Calculations on Fe3OF5 (C2/m, #12) (calculated at 600 K) with r²SCAN+U yield an a-axis lattice thermal conductivity of 3.5 W/(m K), a phonon thermal conductivity along b of 3.1 W/(m K) and a κ_L,c of 3.3 W/(m K).